Calculated properties

hexagonal Bi2CuBa2Li (P-6m2, hexagonal); PET-MAD-S 1.6+D3(BJ) (machine-learned potential); lowest optical phonon at the zone centre (negative if imaginary): 48.03 cm⁻¹